{"compound": "As1 K1 Mg3 O3 Zn1", "space_group": "#38", "method": "SevenNet-0 (machine-learned potential)", "remark": "doubtful: the cell and its end members may not have kept one structure", "enthalpy of mixing ΔH_mix from the P6̄m2 end members KZn₄AsO₃ and KMg₄AsO₃ [meV per atom]": -19.38}